Computed values

Crystal, Space group, Method, Remark, ΔE_mix vs. Cmcm BaIrO₂ and Cmcm BaIrS₂ [meV per atom]
Ba₂Ir₂SO₃, Pm, vdW-DF-cx, doubtful: the cell and its end members may not have kept one structure, 75.70
Ba₂Ir₂S₃O, Pm, LAK, doubtful: it includes the strain energy of another functional's geometry, 65.16
BaIrSO, P2₁/m, r2SCAN, doubtful: the cell and its end members may not have kept one structure, 59.97